Calculated properties

compound	space group	system	method	remark	result
A-type lanthanum(III) oxide	-	Bi replacing La, charge +1, spin 1/2, about C3v symmetry, nucleus: O with 1 Bi at 2.14 Å and 3 La at 2.42 to 2.43 Å, 2.75 Å from the atom with the most spin	HSE06 hybrid DFT	this charge is never the stable one	¹⁷O hyperfine coupling (A_xx + A_yy + A_zz)/3 5.41 MHz; anisotropic part b of the ¹⁷O hyperfine interaction (A∥ = a_iso + 2b) -0.78 MHz; C_Q(¹⁷O) -3.84 MHz; electric field gradient asymmetry parameter 0.00; net spin within the atom's Voronoi cell -0.002 electrons; s-orbital spin population in the atom's PAW sphere -0.001 electrons
rutile titania	-	Mn replacing Ti, charge -1, spin 2, about D2h symmetry, nucleus: Ti with 6 O at 1.89 to 2.00 Å, 2.9 Å from the atom with the most spin, mean of 2 alike	HSE06 hybrid DFT	-	net spin within the atom's Voronoi cell 0.019 electrons; s-orbital spin population in the atom's PAW sphere 0.001 electrons; d-orbital spin population in the atom's PAW sphere 0.019 electrons
β-Si3N4(0001) terminated with 6.0 NH2 and 6.0 NH groups per nm²	-	reaction Ni(CO)4 → Ni(CO)3* + CO (neutral ligand's displacement), surface cell area 1.50 nm²	rev-vdW-DF2//r2SCAN+rVV10	not checked against measurements	forward reaction barrier from the adsorbed state 1.09 eV; transition-state energy relative to the separated reactants 0.77 eV; reverse activation energy from the adsorbed products 0.34 eV; ΔE‡_overall, largest rise from any state to a subsequent one, desorption step included 1.09 eV
hydroxylated α-cristobalite SiO2(101) (single silanols, 4.9 OH/nm²)	-	surface O atom (bonded to H and Si, and to Sr of the adsorbate; 0.4 Å below the adsorbate-free surface's top heavy atom) beside intact adsorbed SrCp2, surface concentration Γ = 0.61 nm⁻²	HSE06 ΔSCF on r2SCAN+rVV10 geometries	its lab check passed, but had no case like this	binding energy E_b of the oxygen 1s level with respect to the vacuum level of the surface without adsorbates (calibrated to one measured line) 537.75 eV; O 1s binding energy shift relative to the substrate peak -0.20 eV
tantalum metal (Ta)	Im-3m	antimony atoms randomly occupying tantalum lattice sites, defect-to-lattice-site ratio 12.0:100	DFT (PBEsol)	-	root-mean-square displacement of atoms from their ideal lattice positions 0.11 Å; largest principal strain against the equal-volume perfect lattice in any cell, good to 2 points 0.3 %
SnS2-supported HfSSe layer (Se-Hf-S upward) in AbC AcB registry	-	stacking sequence read from the bottom up, capital letters denote anions, lattice-matched by strain	optB86b-vdW	not checked against measurements	Δφ (electrostatic potential in vacuum, above minus below) 124.3 mV; rigid-layer shear mode frequency 14.5 cm-1; interlayer breathing mode frequency in the rigid-layer approximation 31.0 cm-1
antipolar orthorhombic Pbca Hf0.5Zr0.5O2 with cation fractions of 6.25% aluminum and 6.25% tantalum	-	in-plane cell vectors of the polar phase's (001) plane scaled by 0% biaxial strain, own orientation of lowest energy, one special quasi-random Hf14Zr14Al2Ta2O64 cell	HSE06 on r2SCAN+rVV10 geometries	not checked against measurements	energy relative to the polar orthorhombic Pca2_1 film 21.5 meV per formula unit
β-Ga2O3	C2/m	Hf on Ga's site next to a vacancy of Ga, charge -1, spin 1/2, on the Ga site with 4 O at a mean 1.84 Å and the Ga site with 4 O at a mean 1.84 Å, about Cs symmetry, nucleus: O with 2 Ga at 1.98 to 1.99 Å, with the most spin	HSE06 hybrid DFT	this charge is never the stable one	¹⁷O hyperfine coupling (A_xx + A_yy + A_zz)/3 -45.8 MHz; anisotropic part b of the ¹⁷O hyperfine interaction (A∥ = a_iso + 2b) -135 MHz; C_Q(¹⁷O) -14.7 MHz; electric field gradient asymmetry parameter 0.30; net spin within the atom's Voronoi cell 0.934 electrons; s-orbital spin population in the atom's PAW sphere 0.013 electrons
gaseous In(OH)(Me-amd)2⁺	-	doublet, cation of: bis(N,N'-dimethylacetamidinato)(hydroxo)indium	ωB97X-D3(BJ)	-	R_In–O 1.973 Å; shortest center-to-ligand In-N distance 2.134 Å; longest center-to-ligand In–N distance 2.378 Å; smallest ∠(N–In–N) 55 degrees; largest N–In–N bond angle 142 degrees; smallest N–In–O valence angle 89 degrees
wurtzite CdS	P63mc	interstitial Pt	DD-RSH-CAM	a lower state may be missing; a further charge may be stable; this method missed its lab check	q_max (stable charge states) 2 e; lowest stable charge state 0.00 e
Ge(SiH3)2(OH)-SiH3 + H2O2 reaction in water (Ge–Si bond oxidation, cluster model of SiGe)	-	3 additional explicit water molecules, 1 M etchant, stepwise oxidation	PBE0-D3(BJ)/SMD//B3LYP-D4	this method missed its lab check	Gibbs free energy of the first intermediate (bond intact) relative to the separated reactants at 25 °C 73.7 kJ/mol; ΔG_rel of the 2nd intermediate vs. free reactants (uncleaved bond), 25 °C 53.9 kJ/mol; relative Gibbs energy of intermediate 3 (separated reactants = 0), bond broken and nothing in its place, 25 °C 53.9 kJ/mol; Gibbs energy of the fourth transition state relative to the separated reactants (Ge-O forms and O-O breaks, 25 °C) 81.5 kJ/mol; ΔG_PC relative to isolated reactants (T = 25 °C) -407.2 kJ/mol
C54-TiSi2(111) surface step SiH3Cl(a) → SiH3(a) + Cl(a) (Si-terminated, 3.7 N(CH3)2/nm² preadsorbed)	-	1.36 nm² surface supercell	harmonic transition-state theory on rev-vdW-DF2	this method missed its lab check on clean surfaces' barriers; the layer rearranges into a higher form than its reference, and a lower one may exist	base-10 logarithm of the per-site reverse rate constant in s⁻¹ at 300 °C and unit coverages 4.2; log10 of the reactive uptake coefficient at 300 °C, excluding site blocking by the layer -8.2
thermal ALD of Ir on Ir(211) from Ir(EtCp)(cod), then O2, then H2	-	doses: 10 Pa for 2 s then 100 Pa for 10 s then 100 Pa for 10 s, with 5 s purges, cod: 1,5-cyclooctadiene	a mean-field microkinetic model on optB88-vdW//rev-vdW-DF2 (worse than guessing on published processes)	this model missed its lab check; every site acts as a step edge in the model; the precursor already loosens a ligand as it lands; the model has no sink for the precursor's carbon, so any that stays limits growth; etching; that may be false, as this functional puts deposition too far uphill; the outcome rests on a by-product's vapour pressure, which is very unsure; etching may be this functional's error	net Ir GPC at 400 °C -0.72 atoms/nm²
AgGaP2Se6 (monolayer, CuInP2S6-type)	-	nonpolar reference, fully relaxed	DFT-LDA	not checked against measurements; it has no polar well	total energy referenced to the polar configuration 0.0 meV per 10-atom cell
YAG (yttrium aluminum garnet)	-	Pd replacing Al, substitutional site 16a, coordination number 6 with O ligands, mean bond length at the site 1.92 Å	DD-RSH-CAM	a further charge may be stable	q_max (stable charge states) 1 e; lowest stable charge state -3 e
c-[CH(O)CHCHCHCH]* + O* → c-[CCHCH(O)CHCH]* + OH* on Rh(100)	-	-	RPBE//rev-vdW-DF2	not checked against measurements	energy of reaction with all species adsorbed separately 0.42 eV
isolated Au adatom on a 1T-PtSe2 monolayer	-	before reaction with the surface	rev-vdW-DF2	the same calculation in r2SCAN+rVV10 missed its lab check	adatom adsorption energy vs. free atom, sign chosen so that positive means bound 1.47 eV
diffusion of the interstitial O along the Σ7 (321)[-111] symmetric tilt grain boundary in CsCl-type NiAl	-	-	DFT (PBEsol)	not checked against measurements; some host atoms leave their sites in the lowest form	energy change on moving the defect from bulk NiAl to the boundary (negative if energetically favourable) -1.33 eV
tungsten (W)	Im-3m	mixed 1/2⟨111⟩ dislocation (character angle 71°) with an W interstitial, b = 1/2⟨111⟩, ξ ∥ ⟨111⟩, (110) glide plane, defect repeated periodically every 8.2 Å along the line	RPBE on PBEsol geometries	the same calculation in r2SCAN missed its lab check; may not be converged with the cell's size	E_b to the dislocation, positive if attractive 9.12 eV
H-terminated 4H-SiC(0001) (one H per surface Si atom)	-	etch step (*C)2SiH2 + H(g) → (*C)SiH2• + *CH (H• breaking the Si-C back bond, from the C side; once the site has reacted with 1 H2), 0.98 nm² supercell	r2SCAN+rVV10	not checked against measurements; on the hexagonally stacked one of this polytype's two terraces	ΔE_rxn (separated reactants → product, best site found) -0.60 eV
wurtzite Zn0.67Mg0.33O with Sc on 12.5% of the cation sites and compensating vacancies on 6.25% of the cation sites	-	stress-free, one quasi-random Zn23Mg16Sc6O48 cell	r2SCAN meta-GGA	not checked against measurements	a 3.330 Å; c-axis length 5.009 Å
amorphous oxide with a metal composition of In:Ga:Zn = 3:2:1	-	Ga atom (bonded to 4 O; to 5 O without the defect; 2.36 Å from the defect) at an O vacancy holding two H (charge +2; as one H on metal and a hydroxyl; the missing O was bonded to 3 In and 1 Ga; nearest metals In at 2.1 Å, In at 2.2 Å, Ga at 2.4 Å, In at 2.4 Å and Ga at 3.7 Å)	HSE06 on r2SCAN geometries	such values missed their lab check; a learned potential made the glass	⁷¹Ga NMR quadrupolar coupling parameter C_Q 18.2 MHz
P substituting for Sc at the coincidence interface of Al3Sc(111) with Ta-terminated WC-type TaN(0001)	-	substituting for Sc 0.7 Å from the interface plane, one solute atom per 0.87 nm², matched at 1:4 surface cells, rotated by 0°, TaN strained by -1.6% and -1.6%	r2SCAN meta-GGA	not checked against measurements; an idealized interface, with no sites tried inside the TaN	energy change on moving the solute from a substitutional site in bulk Al3Sc to the segregation site -1.29 eV
amorphous HfO2 with 6.7 F atoms/nm²	-	surface Hf atom (bonded to 3 O and 3 F, and to O of the adsorbate; 2.7 Å below the adsorbate-free surface's top heavy atom) beside intact adsorbed H2O, surface concentration Γ = 0.84 nm⁻²	HSE06 ΔSCF on r2SCAN+rVV10 geometries	its lab check passed, but had no case like this; one small patch, and a learned potential made the glass; the surface is metastable, as it has a lower form; its calibration, in a metal, may not carry over; a bond of the surface opens; less sure for a transition metal in a compound	binding energy E_b of the hafnium 4f7/2 level with respect to the vacuum level of the surface without adsorbates (calibrated to one measured line) 22.64 eV
amorphous oxide with a metal composition of In:Ga:Zn = 2:1:1	-	O atom (neighbours In at 2.15 Å (which has 5 O), In at 2.23 Å (5 O), In at 2.27 Å (6 O), In at 2.27 Å (6 O)), melt-quench model no. 7, without defects, 1 eV smearing, energy calibration from the experimental ZnO peak position	LAK with a full core hole on r2SCAN geometries	such values missed their lab check; a learned potential made the glass	oxygen K-edge XAS onset (0.25 Mb cross-section threshold) 531.23 eV; O K-edge XAS centroid (528–548 eV) 538.20 eV; photon energy of the 1st of 4 absorption maxima at the oxygen K edge 532.8 eV; energy of the 2nd of 4 peaks in the O K-edge XANES 536.1 eV; position of the 3rd of 4 oxygen K-edge X-ray absorption peaks 538.8 eV; 4th peak energy in O K-XANES (of 4 peaks) 547.2 eV
copper dialuminide (CuAl2)	I4/mcm	isolated 3.11 nm thick (110) slab, [001] transport at 300 K, 29-atomic-layer slab with two Al-terminated surfaces, each cleaved 1.35 Å above the underlying Al layer, top side carrying an ordered F adlayer of 4.9 × 10¹⁴ atoms/cm², from projections onto atom-centered spheres	r2SCAN meta-GGA	-	ballistic conductance projected onto layer 12 from the top (Al), normalised to the total 1.6 %; ballistic conductance projected onto layer 13 from the top (Al), normalised to the total 3.4 %; ballistic conductance projected onto layer 14 from the top (Al), normalised to the total 1.6 %; ballistic conductance projected onto layer 15 from the top (Cu), normalised to the total 8.0 %; ballistic conductance projected onto layer 16 from the top (Al), normalised to the total 1.7 %; ballistic conductance projected onto layer 17 from the top (Al), normalised to the total 3.6 %
nickel (Ni)	Fm-3m	-	RPBE on rescaled PBEsol geometries	not checked against measurements	bulk ballistic conductance per unit area along [1-21] at room temperature 1.73 ×10¹⁵ S/m²
Al(N(CH3)2)2(Me-amd) adsorbed on Al-terminated Ni2Al3(10-11)	-	Me-amd: N,N'-dimethylacetamidinate	optB88-vdW//rev-vdW-DF2	the same calculation in rev-vdW-DF2 missed its lab check	chemisorption or physisorption energy (negative if bound) -3.33 eV; formation energy (reference phases: Al(s), CH4(g), NH3(g), H2(g)) 2.97 eV
a-GaZnO (Ga:Zn = 1:1)	-	Ga atom (bonded to 4 O; 3.65 Å from the defect) at interstitial H (charge +1; as a hydroxyl; nearest metals Zn at 2.3 Å, Zn at 2.4 Å, Zn at 2.4 Å, Zn at 2.6 Å and Ga at 3.6 Å)	LAK on r2SCAN geometries	such values missed their lab check; a learned potential made the glass	⁷¹Ga NMR quadrupolar coupling parameter C_Q 16.9 MHz
monoclinic zirconium oxide	P21/c	Ni replacing Zr, μ_tot(q = +2) = 2 μB, μ_tot(q = +1) = 1 μB, q = +1 in a metastable atomic configuration	r2SCAN meta-GGA	the same atoms are lower as another defect; one charge would lose its carrier to a band; the host itself traps this carrier about as well; this method missed its lab check	ε(+2/+1) − E_v -0.15 eV; E_c − ε(+2/+1) 4.30 eV
bare Si(100), with buckled dimers (p(2×2))	-	surface Si atom (bonded to 3 Si, and to O of the adsorbate; 0.4 Å below the adsorbate-free surface's top heavy atom; one of 2 alike) beside intact adsorbed MoO2Cl2, coverage 0.85 per nm²	r2SCAN on r2SCAN+rVV10 geometries	at best metastable, as a reacted form is lower	Bader atomic charge q(Si) in the electronic ground state 0.58 e; QTAIM charge of Si in the presence of the core hole, including the hole's charge -0.28 e; spread of initial-state Si 2p3/2 binding-energy shifts over like sites (maximum minus minimum) 0.21 eV
AlH2(acac)* → AlH(acac)* + H* on the Mo(110) surface	-	acac: acetylacetonate	RPBE//rev-vdW-DF2	-	energy barrier for the surface reaction from the adsorbed initial state 0.08 eV; apparent activation barrier, referenced to the gas-phase reactant -1.36 eV